## MgCr2O7 (No. 4)
r2SCAN + spin-orbit coupling results
electronic band gap at the r2SCAN+SOC level: 2.51 eV

## Li3ScBr4Cl2 (No. 5)
r2SCAN + spin-orbit coupling results
electronic band gap at the r2SCAN+SOC level: 3.55 eV

## RbAg(SeO4)2 (No. 12)
r2SCAN + spin-orbit coupling results
electronic band gap at the r2SCAN+SOC level: 1.09 eV

## C17H14N2O (No. 2)
r2SCAN + spin-orbit coupling results
electronic band gap at the r2SCAN+SOC level: 3.40 eV

## BaCeW2N6 (No. 38)
r2SCAN + spin-orbit coupling results
electronic band gap at the r2SCAN+SOC level: 0.24 eV

## ordered Cd0.5Zn0.5O (No. 115)
r2SCAN + spin-orbit coupling results
electronic band gap at the r2SCAN+SOC level: 0.35 eV

## KTlSO4 (No. 11)
r2SCAN + spin-orbit coupling results
electronic band gap at the r2SCAN+SOC level: 4.72 eV

## BaIr4S8 (C2/m)
r2SCAN + spin-orbit coupling results
electronic band gap at the r2SCAN+SOC level: 1.05 eV